compound & symmetry & case & method & remark & result \\
\hline
LuRu & Pm-3m & - & r²SCAN & not checked against measurements & ρ₀λ product (constant mean free path approximation) 7.02 ×10⁻¹⁶ Ω m² \\
α-Al2O3 & R-3c & interstitial Ir, net spin 0 μB at charge -1 and 1 μB at charge -2 & HSE & the same atoms are lower as another defect; one vibration describes it poorly; such barriers missed their lab check, and real ones can be far lower & classical electron trapping barrier from configuration-coordinate potential energy curves, defect charge -1 before capture 0.55 eV \\
free-standing (001) slab of polar orthorhombic (Pca21) ZrO₂ with 6 cation layers & - & polar direction c, O → 2 F exchanges at a density of 1 per 27 Å² per surface, face signs follow the as-cut polarization & r²SCAN+rVV10 & not checked against measurements & energy of the parent bulk crystal relative to the bulk monoclinic (P21/c) phase 34.8 meV per cation \\
beryllium oxide & P6₃mc & I_1 stacking fault on (0001) & PBEsol on r²SCAN geometries & - & electron potential energy discontinuity at the fault, positive if higher on the cation-face side -0.135 eV \\
Mg & Im-3m & - & r²SCAN with spin–orbit coupling & not checked against measurements; the lattice has imaginary phonons at 295 K in one or more functionals & ballistic conductance per unit area across the (001) plane 0.799 ×10¹⁵ S/m²; ballistic conductance per unit area across the (110) plane 0.820 ×10¹⁵ S/m²; ballistic conductance per unit area across the (111) plane 0.830 ×10¹⁵ S/m²; ballistic conductance per area, mean over all planes 0.823 ×10¹⁵ S/m² \\
oxygen vacancy near the a-Al₂O₃/a-SiO₂ interface & - & layer: amorphous SiO₂, distance from interface 2: 4.5 Å, bonded atoms: 2 Si, Fermi level: VBM of a-Al₂O₃, reference: O₂ molecules & HISS & one site in one model; not checked against measurements & formation energy (q = +1) 2.36 eV; formation energy (q = 0) 6.00 eV \\
splitting of chemisorbed MoBr₄ into adsorbed MoBr₃ and a bromine adatom on Si-terminated Mo₃Si(110) & - & - & optB88-vdW//rev-vdW-DF2 & this method puts whole depositions too far uphill & reaction energy with each species adsorbed separately -0.52 eV \\
aqueous SiHF₂-H + OH⁻ reaction (Si-H bond broken) & - & 3 added explicit waters, c(etchant) = 1 mol/L, along the associative path & ωB97M-V/SMD//B3LYP-D4 & this method missed its lab check; another path, with a much lower barrier, may be taken instead & largest free energy barrier at 25 °C measured from the reactants or any preceding minimum 78.8 kJ/mol; lg(k/s⁻¹) per bond from Eyring theory at 25 °C and c(etchant) = 1 mol/L -1.0 \\
polar orthorhombic (Pca21) HfO2 with Ti on 6.25% of the cation sites & - & (111) film at -1% biaxial strain, one quasi-random Hf30Ti2O64 cell, uniform polarization reversal through the tetragonal structure & r²SCAN+rVV10 & not checked against measurements; the tetragonal structure is distorted & ΔE_sw (switching barrier) 76.6 meV per formula unit; energy of the switched state relative to the initial state, with the dopant sites unchanged 0.2 meV per formula unit; P_s = ΔP/2 along the c axis 56.6 μC/cm2; spontaneous polarization P_s perpendicular to the film plane 33.4 μC/cm2 \\
ion-pair production in the gas phase (e + WCl₅ → WCl₄⁺ + Cl⁻ + e) & - & - & ωB97M-V//ωB97X-D3(BJ) & not checked against measurements & E_th (thermochemical, 0 K) 7.31 eV \\
m-hafnia & - & Co interstitial (Coᵢ), spin-polarized, total moment 1 μB at charge state -2 and 0 μB at charge state -3 & HISS & one charge is never the lowest (negative U); may be a broken-symmetry spin state & mass-weighted displacement ΔQ between charge states -2 and -3 2.91 amu^½ Å; ΔR_max between charge states -2 and -3 0.15 Å \\
an isolated pair of neutral Ga and Re atoms & - & lowest electronic state found, relative to the separate atoms & scalar-relativistic LDA & not checked against measurements & interatomic potential at 0.35 Å 8059.6 eV; interatomic potential at 0.4 Å 5455.6 eV; interatomic potential at 0.45 Å 3826.7 eV; interatomic potential at 0.5 Å 2749.5 eV; interatomic potential at 0.6 Å 1450.7 eV; interatomic potential at 0.7 Å 789.2 eV \\
unsupported ultrathin film of rutile-phase TiO₂ (P42/mnm) consisting of 6 cation planes parallel to (100) & - & 2×2 cell, with 1 × (O replaced by 2 F) on each face per 54 Å² cell & r²SCAN on r²SCAN+rVV10 geometries & not checked against measurements; these methods wrongly put other TiO2 phases below rutile & energy relative to the bulk rutile (P42/mnm) phase and free HF and H2O at 0 K 124.3 meV per cation \\
argon–zinc neutral-atom pair in isolation & - & lowest-energy state found, with respect to the isolated atoms & scalar-relativistic r²SCAN & not checked against measurements & interatomic potential at 1.1 Å 53.99 eV; interatomic potential at 1.2 Å 36.25 eV; interatomic potential at 1.3 Å 24.41 eV; interatomic potential at 1.4 Å 16.56 eV; interatomic potential at 1.5 Å 11.37 eV; interatomic potential at 1.6 Å 7.935 eV \\
IGZO & P2/m & Mn-for-Ga substitution (MnGa), Ga and Zn ordered in rows, charge +1, spin 3/2, about Cs symmetry, nucleus: In with 6 O at 2.13 to 2.26 Å, 3.62 Å from the atom with the most spin, mean of 2 alike & r²SCAN on HSE06 geometries & - & ∫(ρ↑ − ρ↓) dV over the atom's Voronoi cell 0.003 electrons \\
one Ir atom on suspended graphene with a C mono-vacancy under 6% tensile biaxial strain & - & - & rev-vdW-DF2 on r²SCAN+rVV10 geometries & the same calculation in r2SCAN+rVV10 missed its lab check & E_bind at the most favourable binding site, free-atom reference, positive when bound 10.90 eV; relative energy of the permeation transition state (reference: isolated atom) -9.85 eV; most favorable site energy, adatom on the perfect sheet as reference -8.87 eV; transition-state energy for passing through the sheet, relative to an adatom on the pristine sheet -7.82 eV \\
amorphous InGaZnO_x (In/Ga/Zn molar ratio 5/1/3) & - & O atom (bonded to 3 In and 1 Zn at 1.96 to 2.28 Å), pristine, quenched model 1 & HSE06 on r²SCAN geometries & such values missed their lab check; a learned potential made the glass & ¹⁷O quadrupole coupling C_Q (eQV_zz/h) -2.12 MHz \\
otherwise H-covered Si(110) & - & band of the Si-H stretch of SiH bonded to three Si (2 modes per cell) at the reacting site before the step Si2H5* → SiH* + SiH4(g) (at two bonded surface atoms (Si-Si2H5 and Si-H)), 1.3 nm² cell & rev-vdW-DF2 & - & intensity-weighted average harmonic wavenumber 2089 cm⁻¹ \\
polar orthorhombic (Pca21) ZrO2 with La on 12.5% of the cation sites, Si on 6.25% of the cation sites and compensating vacancies on 3.12% of the O sites & - & stress-free, one quasi-random Zr26La4Si2O62 cell, single domain, axis 1 the long one and 3 along the polarization as counted from fluorite & GGA-PBEsol & not checked against measurements; the polar phase is strongly distorted & piezoelectric modulus d31 -8.2 pm/V; piezoelectric modulus d32 1.5 pm/V; piezoelectric modulus d15 -0.2 pm/V; piezoelectric modulus d24 14.6 pm/V \\
(111) facet of MgO, hydroxylated to 13.1 bridging OH per nm² & - & intact adsorbed AlCl3, at a coverage of 1.09/nm² & r²SCAN on r²SCAN+rVV10 geometries & - & adsorption-induced vacuum level shift ΔE_vac (relative to the surface without adsorbate) 3.92 eV \\
F⁻-induced rupture of the Si–Si bond in the model SiGeSn cluster Si(SiH₃)(SnH₃)(OH)-SiH₃ in water & - & 3 added explicit waters, c(etchant) = 1 mol/L, along the associative path & r²SCAN-D4/SMD//B3LYP-D4 & this method missed its lab check; the change with temperature is unreliable & lg(k/s⁻¹) per bond from Eyring theory at 80 °C and c(etchant) = 1 mol/L 0.4 \\
gas-phase reaction Ru(C2H5)Cp(CO)2 + HOSiH2OSiH2OH → Ru(OSiH2OSiH2OH)Cp(CO)2 + C2H6 & - & second reactant: a molecular model of a pair of neighbouring silanols; surface modeled: silica & ωB97M-V//ωB97X-D3(BJ) & not checked against measurements & enthalpy of reaction at 298 K -32.3 kJ/mol; free enthalpy of reaction Δ_rG at 100 °C and 1 bar -12.0 kJ/mol; free enthalpy of reaction Δ_rG at 200 °C and 1 bar -6.3 kJ/mol; free enthalpy of reaction Δ_rG at 300 °C and 1 bar -0.4 kJ/mol; free enthalpy of reaction Δ_rG at 400 °C and 1 bar 5.6 kJ/mol \\
MgCl₂(10-14) slab & - & reaction Mg* + 2 Cl* + en(g) → Mg vacancy + MgCl2(en)(g) (en = ethylenediamine) at a top Mg atom (originally bonded to 5 Cl), A = 1.56 nm² per surface cell & HSE06-D3(BJ)//r²SCAN+rVV10 & not checked against measurements & overall reaction energy per removed atom 1.21 eV \\
amorphous Si₃N₄ surface with 4.3 NH₂ nm⁻² and 4.3 NH nm⁻² & - & reaction Mo(CO)6 → MoC6O6(NH2)* (in which the surface's Si-N bond parts, with what it took from the surface in brackets) at a full inhibitor layer of 1,2,4-triazole (bound by triazole + NH2* → C2H2N3* + NH3; 3.4 per nm²), less one molecule per cell,, slab cell with a surface area of 1.16 nm² & r²SCAN+rVV10 & one patch of a glass that a learned potential made; the slab has a lower form & reacting O-Si distance at the transition state 2.19 Å; reacting C-N distance at the transition state 1.49 Å; reacting Si-N distance at the transition state 1.95 Å \\